B2SO6 in Ibam, orthorhombic / diffusion Monte Carlo on cohesion (with LDA's fixed nodes, against r2SCAN+rVV10) / change in cohesive energy on going from DFT to diffusion QMC -0.14 eV per atom